{"compound": "CaZnGa3", "system": "(100) film, about 8 Å thick", "method": "PBEsol", "computed E_gap [eV]": 0.00}